Q: What does strained cells' stresses (r2SCAN) give for MgHgAs8 in P2_1, monoclinic (temperature: 600, bands: hse06, carriers: electrons, doping: 19)?
A: The longitudinal elastic constant c_l (input to AMSET) is 71 GPa.

Q: What does strained cells' stresses (r2SCAN+rVV10) give for Sr3LaBi3 in C2, monoclinic?
A: The longitudinal elastic constant c_l (input to AMSET) is 69 GPa.

Q: What does strained cells' stresses (r2SCAN+rVV10) give for NaSrHgBi in P4_2/mmc, tetragonal (temperature: 300, bands: hse06, carriers: holes, doping: 19)?
A: The longitudinal elastic constant c_l (input to AMSET) is 60 GPa.

Q: What does strained cells' stresses (r2SCAN+D4) give for ZrBr2 in P6_3/mmc, hexagonal (temperature: 600, bands: hse06, carriers: electrons, doping: 19)?
A: The longitudinal elastic constant c_l (input to AMSET) is 57 GPa.

Task: estimate the strained cells' stresses (r2SCAN+rVV10) result for KMgBi in P4/nmm, tetragonal (temperature: 900, bands: hse06, carriers: holes, doping: 19).
Answer: longitudinal elastic constant c_l (input to AMSET) 44 GPa

Q: What does strained cells' stresses (r2SCAN) give for AgCuO2 in I41/a (temperature: 600, bands: hse06, carriers: holes, doping: 19)?
A: The longitudinal elastic constant c_l (input to AMSET) is 150 GPa.

Task: estimate the strained cells' stresses (r2SCAN+rVV10) result for Cs2PtIr2Te6 in P-31m, trigonal (temperature: 300, bands: hse06, carriers: holes, doping: 19).
Answer: longitudinal elastic constant c_l (input to AMSET) 70 GPa

Q: What does strained cells' stresses (r2SCAN) give for MgNb4O10 in P1, triclinic?
A: The longitudinal elastic constant c_l (input to AMSET) is 269 GPa.

Task: estimate the strained cells' stresses (r2SCAN) result for BaCuScS3 in Cmcm, orthorhombic.
Answer: longitudinal elastic constant c_l (input to AMSET) 116 GPa

Q: What does strained cells' stresses (r2SCAN+rVV10) give for MgCd3Te8 in R-3 (temperature: 900, bands: hse06, carriers: electrons, doping: 19)?
A: The longitudinal elastic constant c_l (input to AMSET) is 73 GPa.

Task: estimate the strained cells' stresses (r2SCAN) result for Sc3Au3Sb4 in I-43d, cubic (temperature: 300, bands: hse06, carriers: holes, doping: 19).
Answer: longitudinal elastic constant c_l (input to AMSET) 137 GPa

Q: What does strained cells' stresses (r2SCAN+rVV10) give for HgZnGeTe4 in I-4, tetragonal (temperature: 600, bands: hse06, carriers: electrons, doping: 19)?
A: The longitudinal elastic constant c_l (input to AMSET) is 52 GPa.

Q: What does strained cells' stresses (r2SCAN+D4) give for rhombohedral Sb2Te3?
A: The longitudinal elastic constant c_l (input to AMSET) is 53 GPa.

Task: estimate the strained cells' stresses (r2SCAN) result for Cu3HgZn2GaSiTe8 in P-4 (temperature: 600, bands: hse06, carriers: holes, doping: 19).
Answer: longitudinal elastic constant c_l (input to AMSET) 86 GPa

Q: What does strained cells' stresses (r2SCAN) give for TiAuAl in F-43m, cubic (temperature: 300, bands: hse06, carriers: electrons, doping: 19)?
A: The longitudinal elastic constant c_l (input to AMSET) is 213 GPa.

Q: What does strained cells' stresses (r2SCAN+rVV10) give for In2Al2SnTe4 in C2, monoclinic (temperature: 600, bands: hse06, carriers: electrons, doping: 19)?
A: The longitudinal elastic constant c_l (input to AMSET) is 54 GPa.

Task: estimate the strained cells' stresses (r2SCAN+rVV10) result for BiCuS2 in Pnma.
Answer: longitudinal elastic constant c_l (input to AMSET) 96 GPa

Task: estimate the strained cells' stresses (r2SCAN) result for Hg11ZnS12 in P1, triclinic (temperature: 600, bands: hse06, carriers: electrons, doping: 19).
Answer: longitudinal elastic constant c_l (input to AMSET) 33 GPa

Q: What does strained cells' stresses (r2SCAN) give for sulvanite-type Cu3VTe4 (temperature: 900, bands: hse06, carriers: electrons, doping: 19)?
A: The longitudinal elastic constant c_l (input to AMSET) is 61 GPa.

Q: What does strained cells' stresses (r2SCAN) give for Ba2AuP in Fm-3m, cubic (temperature: 600, bands: hse06, carriers: electrons, doping: 19)?
A: The longitudinal elastic constant c_l (input to AMSET) is 72 GPa.

Task: estimate the strained cells' stresses (r2SCAN) result for chalcopyrite ZnSiSb2 (temperature: 300, bands: hse06, carriers: electrons, doping: 19).
Answer: longitudinal elastic constant c_l (input to AMSET) 104 GPa

Task: estimate the strained cells' stresses (r2SCAN) result for CaSnN2 in Fd-3m (temperature: 600, bands: hse06, carriers: holes, doping: 19).
Answer: longitudinal elastic constant c_l (input to AMSET) 297 GPa

Q: What does strained cells' stresses (r2SCAN) give for CuGa3P2Se2 in P-4m2?
A: The longitudinal elastic constant c_l (input to AMSET) is 135 GPa.

Task: estimate the strained cells' stresses (r2SCAN+rVV10) result for Ge2Te3 in P-31m, trigonal (temperature: 600, bands: hse06, carriers: electrons, doping: 19).
Answer: longitudinal elastic constant c_l (input to AMSET) 30 GPa

Task: estimate the strained cells' stresses (r2SCAN+rVV10) result for CuAsTe2 in Pnma, orthorhombic (temperature: 600, bands: hse06, carriers: holes, doping: 19).
Answer: longitudinal elastic constant c_l (input to AMSET) 63 GPa

Task: estimate the strained cells' stresses (r2SCAN+rVV10) result for Te8S in C2, monoclinic (temperature: 300, bands: hse06, carriers: holes, doping: 19).
Answer: longitudinal elastic constant c_l (input to AMSET) 42 GPa

Task: estimate the strained cells' stresses (r2SCAN) result for YGeSbTe4 in Cm, monoclinic.
Answer: longitudinal elastic constant c_l (input to AMSET) 34 GPa

Task: estimate the strained cells' stresses (r2SCAN+rVV10) result for Ba3Bi4 in Fdd2, orthorhombic (temperature: 300, bands: hse06, carriers: holes, doping: 19).
Answer: longitudinal elastic constant c_l (input to AMSET) 44 GPa

Task: estimate the strained cells' stresses (r2SCAN) result for Cu4TiSe4 in R3m, rhombohedral (temperature: 300, bands: hse06, carriers: electrons, doping: 19).
Answer: longitudinal elastic constant c_l (input to AMSET) 89 GPa

Q: What does strained cells' stresses (r2SCAN) give for Sr3As4 in Fdd2, orthorhombic (temperature: 600, bands: hse06, carriers: electrons, doping: 19)?
A: The longitudinal elastic constant c_l (input to AMSET) is 74 GPa.

Q: What does strained cells' stresses (r2SCAN) give for Ru2GeSi in P2_1, monoclinic (temperature: 600, bands: hse06, carriers: holes, doping: 19)?
A: The longitudinal elastic constant c_l (input to AMSET) is 337 GPa.

Task: estimate the strained cells' stresses (r2SCAN) result for LuCuTe2 in P3m1, trigonal (temperature: 900, bands: hse06, carriers: electrons, doping: 19).
Answer: longitudinal elastic constant c_l (input to AMSET) 92 GPa